Computed values

| formula | space group | functional | remark | maximum zone-center phonon frequency (no LO-TO splitting) [1/cm] |
|---|---|---|---|---|
| SiTi₂Zn₅ | Pbam, no. 55 | MACE-MPA-0 (machine-learned potential) | without LO-TO splitting | 337 |
| Cu₂PS₄ | I4̄2m, no. 121 | PBEsol | without LO-TO splitting | 505 |